Computed values

formula & symmetry & functional & density of electronic states at εF [per eV per atom] \\
\hline
ordered Mg₄In₂.₅Ga₀.₅ & I4̄ & DFT (r2SCAN) & 0.43 \\
La₂IrGa₈ & P4/mmm & DFT (r2SCAN) & 0.34 \\